Formula, Space group, Functional, Result, lab value
Zr2Sn3O10, "C2/m, monoclinic", r²SCAN, density 6.26 g cm⁻³; energy relative to competing phases 80 meV per atom; energy of cohesion 5.84 eV atom⁻¹, -
Li3MgNi4O8, "R-3m, rhombohedral", r²SCAN, density 4.95 g cm⁻³; energy relative to competing phases 27 meV per atom; energy of cohesion 4.65 eV atom⁻¹; DOS(EF) 0.13 per eV per atom, -
CsBaCrF5, I4/mmm, r²SCAN+U+rVV10, density 4.85 g cm⁻³, -
Na3Mn2FeO6, "C2/m, monoclinic", r²SCAN+U+rVV10, density 4.33 g cm⁻³; energy relative to competing phases 23 meV per atom, -
Na2AuAs, F-43m, r²SCAN, density 6.94 g cm⁻³; energy relative to competing phases 212 meV per atom; energy of cohesion 2.49 eV atom⁻¹; DOS(EF) 0.05 per eV per atom, -
Cs3PdSb, "I-43m, cubic", r²SCAN+rVV10, density 4.98 g cm⁻³; energy relative to competing phases 200 meV per atom; energy of cohesion 2.18 eV atom⁻¹; DOS(EF) 0.14 per eV per atom, -
BaSrAuCl2F3, "Cmme, orthorhombic", r²SCAN, density 5.23 g cm⁻³; energy relative to competing phases 33 meV per atom; energy of cohesion 4.56 eV atom⁻¹, -
Pb2WO5, "C2/m, monoclinic", r²SCAN, density 7.98 g cm⁻³; energy relative to competing phases 4 meV per atom; energy of cohesion 5.35 eV atom⁻¹, -
TlAgTe, "Pnma, orthorhombic", r²SCAN+rVV10, density 8.79 g cm⁻³; energy relative to competing phases -15 meV per atom; energy of cohesion 2.92 eV atom⁻¹, -
P4S3Br2, "Pmn2_1, orthorhombic", r²SCAN+D4, density 2.53 g cm⁻³; energy relative to competing phases 60 meV per atom, -
Sr2TaMoO6, "P2_1/m, monoclinic", r²SCAN, density 7.01 g cm⁻³; energy of cohesion 6.39 eV atom⁻¹, -
Pb(SCN)Cl, "Pnma, orthorhombic", r²SCAN+rVV10, density 4.88 g cm⁻³; energy relative to competing phases 173 meV per atom; energy of cohesion 4.41 eV atom⁻¹, -
LiYb2Cl6, "P-31m, trigonal", r²SCAN, density 4.09 g cm⁻³; energy of cohesion 3.97 eV atom⁻¹; DOS(EF) 1.13 per eV per atom, -
GeSbAsTe, "Pm, monoclinic", vdW-DF3-opt2, density 6.04 g cm⁻³; DOS(EF) 0.08 per eV per atom, -
Na2CdF4, I-42d, r²SCAN, density 4.66 g cm⁻³; energy relative to competing phases 23 meV per atom; energy of cohesion 3.70 eV atom⁻¹, -
ZrZn2, P63/mmc, r²SCAN, density 7.19 g cm⁻³; energy of cohesion 3.23 eV atom⁻¹; DOS(EF) 0.259 per eV per atom, "ZrZn2 (cubic, Fd-3m): density = 7.16 g/cm³"
CsMn2F6, "Imma, orthorhombic", r²SCAN+U, density 3.97 g cm⁻³; energy relative to competing phases -16 meV per atom, -
RuGa2, Fddd, r²SCAN, density 9.51 g cm⁻³; energy relative to competing phases -64 meV per atom; energy of cohesion 4.42 eV atom⁻¹, -
CdZnAsBr7, P63mc, r²SCAN+D4, density 4.07 g cm⁻³; energy relative to competing phases 128 meV per atom, -
NaLuSe2, "R-3m, rhombohedral", r²SCAN+rVV10, density 6.13 g cm⁻³; energy relative to competing phases -154 meV per atom; energy of cohesion 4.71 eV atom⁻¹, -
NaInPb, "P4/nmm, tetragonal", r²SCAN, density 6.37 g cm⁻³; energy of cohesion 2.31 eV atom⁻¹; DOS(EF) 0.20 per eV per atom, -
Cd2Mn3O8, "C2/m, monoclinic", r²SCAN, density 5.90 g cm⁻³; energy relative to competing phases -40 meV per atom; energy of cohesion 4.51 eV atom⁻¹, -
MgNi2Ga2Bi, P-3m1, r²SCAN, density 7.45 g cm⁻³; energy relative to competing phases 85 meV per atom; energy of cohesion 3.43 eV atom⁻¹; DOS(EF) 0.37 per eV per atom, -
EuPt4B, P6/mmm, GGA-PBE, density 15.54 g cm⁻³; energy relative to competing phases -43 meV per atom; energy of cohesion 5.76 eV atom⁻¹; DOS(EF) 1.21 per eV per atom, -